DFT results

r²SCAN predicts that the point defect V_Mo⁰ (next to 6 Mo and 2 Ti) in TiMo₈ (No. 139) (supercell of 27 atoms) has a mean outward shift of the defect site's first shell of neighbours of -0.029 Å and a largest shift of a host atom of 0.084 Å.